DFT results

With HSE06, we obtain for Ir3Fe3Cu2 [Cmmm, No. 65] (-1.2% biaxial strain in the (001) plane) a calculated band gap Eg of 0.00 eV.